gas-phase proton-transfer reaction SnH(CH3)3 + H2 → SnH2(CH3)2 + CH4; ωB97M-V//ωB97X-D3(BJ); Eckart tunnelling correction κ for the highest-energy TS at 100 °C 140; Eckart tunnelling correction κ for the highest-energy TS at 200 °C 7; Eckart tunnelling correction κ for the highest-energy TS at 300 °C 3.1; Eckart tunnelling correction κ for the highest-energy TS at 400 °C 2.2
Si–Ge bond oxidation in SiH2(GeH3)-GeH3 (SiGe cluster model) by aqueous H2O2, 1 M etchant, +6 explicit H2O, multi-step oxidation; PBE0-D3(BJ)/SMD//B3LYP-D4 (remark: this method missed its lab check; a structure keeps a stray imaginary mode); ΔG_PC relative to isolated reactants (T = 25 °C) -373.3 kJ/mol
reaction Ge(GeH3)(OH)2-GeH3 + H2O (Ge-Ge cleavage, aqueous, Ge cluster model), associative mechanism, in pure water, 4 extra water molecules treated explicitly; ωB97M-V/SMD//B3LYP-D4 (remark: this method missed its lab check; ωB97M-V's barriers for Ge and SiGe are far above those from measured etch rates); contribution of the gas-phase electronic energy to Δ‡G at T = 25 °C 68.9 kJ/mol; continuum solvation contribution to the Gibbs energy of activation at 25 °C -0.1 kJ/mol; zero-point energy contribution to the Gibbs free energy of activation at 25 °C 8.9 kJ/mol; thermal enthalpy contribution to ΔG‡ at 25 °C -5.7 kJ/mol; entropic contribution (−TΔS‡) to the Gibbs free energy of activation at 25 °C 62.1 kJ/mol
adsorbate-free Ru(0001), band of the antisymmetric Ru-C stretch of CH bonded to two C and Ru (mixed with the skeletal bend at CH bonded to two C and Ru; 2 modes per cell) at the reacting site after the step RuCp2 → C10H9Ru* + H* (RuCp2 dissociates at a C-H bond of a ring), 1.0 nm² supercell; rev-vdW-DF2 (remark: not checked against measurements; the product may have lower forms); integrated IR absorption intensity per cell, polarised along the surface normal 9.2 km/mol
gas-phase silylation TaH3Cp2 + SiH4 → TaH3(SiH3)Cp + CpH; ωB97X-D3(BJ); molar reaction entropy Δ_rS at T = 298 K and p = 1 bar 62.2 J/(mol K); ZPE correction to ΔH_rxn -4.6 kJ/mol
heavily germanium-doped BAs (F-43m, 2.3×10²¹ dopant atoms/cm³ on 6.25% of the boron sites), periodically repeated neutral dopants, lattice constants fixed at the undoped r2SCAN values; r2SCAN meta-GGA (remark: not checked against measurements); average relative change in lattice parameter for an unconstrained cell 1.185 %; relative change in lattice parameter per unit dopant concentration 5.19 Å^3; calculated E_g(strained) − E_g(unstrained) for the dopant-induced lattice strain alone 0.037 eV
As_Ga near the Al2O3/As-terminated In0.5Ga0.5As(001) interface, 5.4 Å from interface 2 on the In0.5Ga0.5As side, lower As-terminated In0.5Ga0.5As (001) abutting Al2O3, 4×As coordination; r2SCAN meta-GGA (remark: one site in one model; one charge is only metastable; the same calculation in HSE06 missed its lab check); thermodynamic charge transition level ε(+2/+1) referenced to the In0.5Ga0.5As valence band maximum -0.19 eV; thermodynamic charge transition level ε(0/-1) referenced to the In0.5Ga0.5As valence band maximum 0.90 eV
amorphous In-Zn oxide (In:Zn = 1:5), O atom (neighbours Zn at 1.86 Å (which has 3 O), Zn at 1.95 Å (4 O), Zn at 2.14 Å (4 O), In at 2.17 Å (5 O); 2.46 Å from the defect) at an O vacancy (charge +2; the missing O was bonded to 1 In and 3 Zn; nearest metals Zn at 2.0 Å, Zn at 2.2 Å, Zn at 2.5 Å, In at 2.6 Å and In at 3.3 Å); r²SCAN with half a core hole (remark: such values missed their lab check; a learned potential made the glass); E_onset(with defect) − E_onset(without defect) for the same atom's O K-edge absorption -0.62 eV; defect-induced shift of the same atom's O K-edge absorption centroid -0.32 eV
W_6 on single-layer WS2, most stable configuration found, no reaction with the surface; DFT (PBEsol) (remark: the same calculation in r2SCAN+rVV10 missed its lab check; the intact adatom is only metastable); energy gain per atom on clustering of isolated adatoms (positive if clustering is favorable) 4.09 eV
2×1-reconstructed Si(100) surface with each dimer atom capped by a single hydrogen atom, reaction Si-H* + Y(MeCp)3 → Si-Y(MeCp)2* + MeCpH (ligand exchange on a hydrogen-ended surface), 1.18 nm² surface cell; transition-state theory on rev-vdW-DF2//r²SCAN+rVV10 (remark: not checked against measurements; the products lie above the transition state); log10(k_f/s⁻¹) at 100 °C starting from the adsorbed pre-reaction complex -0.9; log10(k_f/s⁻¹) at 200 °C starting from the adsorbed pre-reaction complex 1.8; log10(k_f/s⁻¹) at 300 °C starting from the adsorbed pre-reaction complex 3.6; log10(k_f/s⁻¹) at 400 °C starting from the adsorbed pre-reaction complex 4.8
Sn adatom on W(211); RPBE (remark: the same calculation in r2SCAN+rVV10 missed its lab check on metal adatoms); energy of adsorption from the free atom (negative for stable adsorption) -4.476 eV
melt-quenched amorphous InGaZnO4 (quench rate 270 K/ps), Zn atom (with a share of the trapped electrons; neighbours O at 1.91 and 1.93 Å; nearest metal In at 2.61 Å; 1.48 Å from the defect) at an O vacancy with one H 3.6 Å away (charge -1; as H on metal; the missing O was bonded to 2 In and 1 Ga; the metals nearest to the vacant site are Zn at 1.5 Å, In at 1.9 Å, Zn at 2.1 Å, Zn at 2.6 Å and Ga at 3.0 Å); LAK ΔSCF on r²SCAN geometries (remark: not checked against measurements; a learned potential made the glass; metals trap two of the electrons, and in HSE06 such forms are almost never as stable as charge +1; includes a lasting rearrangement of the glass; without the cell's charged background, about 0.2 eV higher per unit of positive charge); Zn 2p chemical shift in binding energy, referenced to the average of all Zn sites in the defect-free film 0.35 eV
HfZrO4 in Pc, W on Hf's site next to interstitial H, polar orthorhombic phase, Hf and Zr in alternate (001) planes, charge +1, C1 symmetry, local vibrational mode: the 2nd highest of 3, a bend or wag of H across its bond to O; r2SCAN meta-GGA; harmonic wavenumber ν̃ 1006 1/cm; harmonic LVM frequency with one ¹⁶O located 0.97 Å from the defect H replaced by ¹⁸O 1005 1/cm
amorphous In-Ga-O with In:Ga = 1:5, Ga atom (bonded to 5 O; 3.70 Å from the defect) at an O vacancy (charge 0; the missing O was bonded to 1 In and 2 Ga; nearest metals Ga at 1.6 Å, Ga at 2.1 Å, In at 2.2 Å, Ga at 3.0 Å and Ga at 3.3 Å); HSE06 on r²SCAN geometries (remark: such values missed their lab check; a learned potential made the glass); C_Q(⁷¹Ga) -9.9 MHz
cubic ordered Ga0.75Al0.25P in P-43m, Ba(Al) center, chemically ordered alloy, elemental reservoirs (Δμ_i = 0 for all species); r²SCAN with HSE06 band edges (remark: not converged with the cell's size; not checked against measurements); defect formation energy with E_F halfway between the VBM and CBM 2.92 eV; thermodynamically stable charge state at E_F = E_VBM + E_g/2 -1 e
rock-salt magnesia, (V(Mg)–Na(Mg)) defect complex, charge +1, S = 2, approximately C2v symmetry; DD-PBE0 on HSE06 geometries; integrated spin density summed over all Mg sites -0.05 electrons; integrated spin density summed over all Na sites 0.00 electrons; integrated spin density summed over all O sites 4.05 electrons